DFT results

When HfSn3O8 (space group Pmmm) (+4.5% biaxial strain in the (010) plane) is calculated with DFT-PBEsol, the lowest optical phonon at the zone centre (negative if imaginary) is 56.36 cm⁻¹.
When GaAlNSb (space group Pmm2, No. 25) is calculated with DFT-PBEsol, the density is 5.295 g/cm³, the mean distance to the nearest neighbour is 2.135 Å, the lattice constant a is 3.260 Å, the lattice constant b is 3.948 Å, the lattice constant c is 5.663 Å and the mean distance from the N site to its 4 nearest neighbours is 1.999 Å.
We ran PET-OMat-S (machine-learned potential) on AgGaSeTe (space group P3m1, No. 156) (-1.6% uniaxial deformation along [0001]) and found that its energy relative to the unstrained cell is 0.984 meV/atom and its uniaxial stress, positive in tension is -0.796 GPa.
When MoNiSi (space group F-43m) is calculated with DFT-r2SCAN, the volume is 14 Å³ per atom.
We ran MACE-MPA-0 (machine-learned potential) on CdCuO$_2$ (space group R3m, No. 160) and found that its bulk modulus is 100 GPa.
When TaTi$_3$Si$_4$ (space group Pmmm, No. 47) ((001) biaxial strain, ε = +1.5%) is calculated with DFT-PBEsol, the volume is 15 Å³ per atom.
We ran DFT-PBE on ScYO$_3$ (space group P6$_3$/mmc, No. 194) (under 3 GPa pressure) and found that its volume is 14 Å³ per atom.
When maricite sodium manganese phosphate (space group Pnma, No. 62) is calculated with r2SCAN+rVV10 (remark: not the ground state), the largest spin moment on one atom is 4.182 μB.
We ran DFT-r2SCAN on YAlGa$_2$N$_4$ (space group I$\bar{4}$, No. 82) (+0.8% uniaxial deformation along [001]) and found that its calculated band gap is 2.5 eV.
We ran DFT-PBE on ordered Sc$_{0.25}$In$_{0.25}$Al$_{0.5}$N (space group P3m1, No. 156) and found that its elastic Debye temperature is 571.3 K.
We ran DFT-PBE on GeZnSSe (space group Amm2, No. 38) and found that its density of states within about 0.2 eV of the Fermi level is 0.302 states/eV per atom and its mean Fermi velocity is 4.701 10⁵ m/s.
When Cd$_2$ZnTe$_3$ (space group Imm2, No. 44) (+1.5% uniaxial deformation along [001]) is calculated with bond-order (force field), the lowest optical phonon at the zone centre (negative if imaginary) is 60.43 cm⁻¹.
When ordered Y$_2$Hf$_{0.5}$Zr$_{0.5}$O$_5$ (space group Amm2, No. 38) ((100) biaxial strain, ε = +0.75%) is calculated with DFT-PBE, the longest distance from Y to its first shell of neighbours is 2.452 Å and the strain normal to the (100) plane is -0.506 %.
We ran PET-OMAD-S+D3(BJ) (machine-learned potential) on NaGaBr4 (space group Cmcm) (remark: without LO-TO splitting) and found that its highest zone-center phonon frequency is 280 cm⁻¹.
We ran DFT-PBEsol on Mg$_2$TiGeO$_6$ (space group R3, No. 146) (-0.8% uniaxial deformation along [0001]) and found that its volume is 10 Å³ per atom.
We ran HSE06@PBE on MgZnO2 (space group P3m1) and found that its calculated band gap is 3.5 eV. Experiment gives Mg0.5Zn0.5O (alloy) a band gap of 4.5 eV (film, metastable solid solution).
We ran GFN1-xTB (tight binding) on 39R-silicon carbide (+0.75% uniaxial deformation along [0001]) and found that its mean electron effective mass is 0.64 electron masses. Experiment gives unstrained SiC (α, P63mc) an electron mass of 0.6 m_e (averaged effective mass).
We ran SevenNet-l3i5 (machine-learned potential) on IrCoSi$_4$ (space group R$\bar{3}$m, No. 166) and found that its shear modulus (Hill average) is 17.87 GPa, its Young's modulus (Hill average) is 51.69 GPa, its elastic constant C11 is 176.7 GPa, its elastic constant C12 is 131.3 GPa, its elastic constant C13 is 156.9 GPa and its elastic constant C33 is 252.9 GPa.
When wolframite nickel tungstate (moments aligned ferromagnetically) is calculated with vdW-DF, the net magnetic moment is 0.3 μB per atom.
We ran PBE+D3(BJ) on TaNbS4 (space group P-3m1) (remark: doubtful) and found that its density of states within about 0.4 eV of the Fermi level is 0.640 states/eV per atom.
We ran AM05 on V2TaMoSi4 (space group Pmm2) and found that its density of states within about 0.2 eV of the Fermi level is 0.618 states/eV per atom.
We ran PET-MAD-S 1.6 (machine-learned potential) on MgHgZn3S5 (space group R3m) and found that its lowest optical phonon at the zone centre (negative if imaginary) is 25.21 cm⁻¹.
When ordered In$_{0.5}$Ga$_{0.5}$S (space group P$\bar{6}$m2, No. 187) (-1.5% uniaxial deformation along [1$\bar{1}$00]) is calculated with PBE+D3(BJ), the mean transverse strain is 0.373 %.
We ran SevenNet-l3i5 (machine-learned potential) on ordered Sn$_{0.25}$Si$_{0.75}$ (space group Fmm2, No. 42) ((010) biaxial strain, ε = -0.75%) and found that its volume is 25 Å³ per atom.